Calculated properties

epsilon-molybdenum trioxide, Au on the Mo site (Au_Mo), on 1 of 8 sublattice sites by MN15-L -> total spin moment m_s of the cell 1 Bohr magnetons, largest on-site spin moment 0.839 Bohr magnetons
corundum-type indium sulfide, Cu on the In site (Cu_In), on 1 of 12 sublattice sites by LDA -> total spin moment m_s of the cell 0.001 Bohr magnetons, largest on-site spin moment 0.000 Bohr magnetons
MgBi2O6 in P42/mnm, Pb substituting for Bi, 25% Pb by MS0 -> total spin moment m_s of the cell 0.938 Bohr magnetons, largest on-site spin moment 0.102 Bohr magnetons
Rh₅Nb₄As₅ in C2, monoclinic, Fe on the Rh site (Fe_Rh) (7-fold site), on 1 of 10 sublattice sites by r²SCAN+rVV10 -> total spin moment m_s of the cell 1 Bohr magnetons, largest on-site spin moment 1.365 Bohr magnetons